formula & symmetry & system & method & remark & result \\
\hline
Al2O3/SiO2 on Si(001) & - & Si atom (bonded to 3 Si at 2.40 to 2.46 Å; 0.0 Å from the defect's centre; 0.2 Å into the Si from the Si/SiO2 interface at the channel's upper face) at a Si dangling bond (backed by three Si) (charge -1; 0.2 Å into the Si from the Si/SiO2 interface at the channel's upper face) in a stack & r2SCAN ΔSCF on HSE06 geometries & atoms' shifts narrowly missed their lab check; one small model of the interface; the frozen core made Si's shifts 12% too large in test molecules & core-level Si 2p binding-energy shift (relative to the mean line inside the Si without the defect) -1.22 eV \\
α-cristobalite SiO2(101) with 4.9 single silanols per nm² & - & reaction O-MoCl4* + H2O2 → O-MoCl3(OOH)* + HCl (co-reactant's ligand exchange; following O-H* + MoCl5 → O-MoCl4* + HCl; the grafted Mo is bonded to one O of the surface), 1.63 nm² cell & r2SCAN+rVV10 & other bonds change too & zero-point correction to the reaction energy (from the separated reactants to the separated products) -0.08 eV \\
reaction IrCp(CO)2* → IrCp(CO)* + CO* on Ir(111) precovered with 5.6 CO per nm² & - & 1.61 nm² surface supercell & RPBE//rev-vdW-DF2 & an adsorbate's ring lies on the surface, and has nearly left its metal; the reactant is unbound in this method, so this means little & activation barrier from the adsorbed reactant 0.24 eV \\
reaction 3 MoO2Br2(g) + 8 CH3OH(g) → Mo(s) + 2 MoOBr3(g) + 8 HCHO(g) + 4 H2(g) + 4 H2O(g) & - & - & rev-vdW-DF2 & this method missed its lab check, putting depositions too far uphill & electronic reaction energy 9.83 eV; reaction free energy with each gas at 1 bar (200 °C) 3.81 eV; reaction free energy with each gas at 1 bar (300 °C) 2.85 eV; reaction free energy with each gas at 1 bar (400 °C) 1.89 eV \\
zinc-blende AlAs & F-43m & O on As's site, charge +1, C3v symmetry, local vibrational mode: the highest of 5, 2-fold degenerate & r2SCAN meta-GGA & the structure may be metastable in r2SCAN & isotope shift of the harmonic wavenumber (¹⁸O in place of ¹⁶O at the defect's O) -17.9 cm-1 \\
Au(111) surface carrying 13.7 adsorbed fluorine atoms per nm², with no termination before adsorption & - & reaction F(g) → F(surface), surface unit cell of 0.87 nm² & RPBE//r2SCAN+rVV10 & r2SCAN+rVV10 missed its lab check; a rebuilt layer, which a real surface needn't reach & mean reaction energy (from zero up to this coverage) -2.28 eV \\
θ-Al2O3 & #12 & N dopant on an O site complexed with a Hf dopant on an Al site, charge -1, spin 1/2, on the Al site with 6 O at a mean 1.93 Å and the O site with 4 Al at a mean 1.93 Å, about Cs symmetry, nucleus: O with 3 Al at 1.78 to 1.83 Å, 3.2 Å from the atom with the most spin & DD-PBE0 on HSE06 geometries & - & isotropic ¹⁷O hyperfine coupling a -106 MHz; axial ¹⁷O hyperfine coupling b (A∥ = a + 2b) -9.90 MHz; quadrupole coupling eQVzz/h of ¹⁷O 3.39 MHz; net spin on the atom (in its Voronoi cell) 0.082 electrons \\
wurtzite ZnO(10-10) face after fluorination to 11.9 F atoms per nm² & - & Br atom (bonded to 2 Zn of the surface; accepting an H bond from O) of reacted HBr (split into Br (on Zn) and H (on O)), adsorbed at an areal density of 0.75/nm² & r2SCAN ΔSCF on r2SCAN+rVV10 geometries & its lab check passed, but had no case like this; the surface is metastable, as it has a lower form; other products may be lower & core-level Br 3d5/2 binding energy (from the vacuum level of the adsorbate-free surface, calibrated to one measured line) 75.40 eV \\
sinoite (Si2N2O) & - & Al dopant on a Si site complexed with an Al dopant on a Si site, charge -1, spin 1/2, about C1 symmetry, nucleus: Al with 1 O at 1.70 Å and 3 N at 1.81 to 1.87 Å, part of the defect, 1.87 Å from the atom with the most spin & r2SCAN on HSE06 geometries & the isotropic part lacks core polarization & isotropic ²⁷Al hyperfine coupling a -23.6 MHz; axial ²⁷Al hyperfine coupling b (A∥ = a + 2b) 0.35 MHz \\
aqueous-phase OH⁻ attack cleaving the Zr–N linkage of the ZrF3-NH2 cluster representing an oxidized zirconium nitride surface & - & 3 extra explicit H2O, [etchant] = 1 M, hydrolysis pathway & ωB97M-V/SMD//B3LYP-D4 & this method missed its lab check; includes the metal's uptake of water; the metal may hold too few waters & electronic energy of the reactant complex relative to the separated reactants -263.0 kJ/mol; electronic energy of the transition state relative to the separated reactants (Zr-N breaks) -219.0 kJ/mol; electronic energy of the product complex relative to the separated reactants -255.5 kJ/mol \\
gaseous NiO(OH) & - & name: hydroxooxonickel & G0W0@ωB97X-D3(BJ)//ωB97X-D3(BJ) & not checked against measurements & binding energy of occupied level 7 (counted from the highest, with levels of like energy grouped) 12.2 eV; binding energy of occupied level 8 (counted from the highest, with levels of like energy grouped) 12.3 eV; binding energy of occupied level 9 (counted from the highest, with levels of like energy grouped) 12.3 eV; binding energy of occupied level 10 (counted from the highest, with levels of like energy grouped) 12.6 eV; binding energy of occupied level 11 (counted from the highest, with levels of like energy grouped) 12.8 eV; binding energy of occupied level 12 (counted from the highest, with levels of like energy grouped) 13.1 eV \\
single Sb adatom at a square-microfacet (A-type) step on the Ag(111) surface & - & - & transition-state theory on PBEsol with r2SCAN+rVV10's prefactor & the same calculation in r2SCAN+rVV10 missed its lab check on barriers & rate per path of hopping on the terrace (25 °C) 7.7e+10 s⁻¹ \\
GaN & - & F in an interstitial position complexed with a Si dopant on a Ga site, Cs-symmetric defect, net charge 0 & r2SCAN meta-GGA & further local modes may be missing & bond length F-Si (at the defect) 1.796 Å; net spin moment 0 μB \\
amorphous In-Ga-Zn oxide (In:Ga:Zn = 5:1:3) & - & O atom (bonded to 4 In; 3.62 Å from the defect) at an O vacancy holding one H (charge +1; as H on metal; the missing O was bonded to 2 In and 2 Zn; nearest metals In at 1.9 Å, Zn at 2.0 Å, Zn at 2.4 Å, In at 2.6 Å and Ga at 3.5 Å) & LAK on r2SCAN geometries & such values missed their lab check; a learned potential made the glass & quadrupole coupling C_Q of ¹⁷O 3.26 MHz \\
C-type Sc2O3 & - & Ar diffusing interstitially, path: the lowest for long-range travel, charge 0 & r2SCAN meta-GGA & not checked against measurements & migration barrier at a hydrostatic volume change of -1.5% 2.759 eV; migration barrier at a hydrostatic volume change of +1.5% 2.713 eV; migration barrier at -2% biaxial strain in the (001) plane in the most favourable orientation 2.516 eV; migration barrier at +2% biaxial strain in the (001) plane in the most favourable orientation 2.457 eV; migration barrier at -1% strain under uniaxial stress along [110] in the most favourable orientation 2.711 eV; migration barrier at +1% strain under uniaxial stress along [110] in the most favourable orientation 2.729 eV \\
antipolar orthorhombic (Pbca) HfO2 with Ba on 6.25% of the cation sites and compensating vacancies on 3.12% of the O sites & - & clamped to the polar phase's (001) plane at -2% biaxial strain, in its own lowest orientation, one quasi-random Hf30Ba2O62 cell & HSE06 on r2SCAN+rVV10 geometries & not checked against measurements & computed band gap (counting any defect levels) 5.73 eV \\